Crystal	Space group	Method	Computed Kane energy at the minimum direct band gap [eV]
Y2O2Te	I4/mmm	DFT-r2SCAN	7.49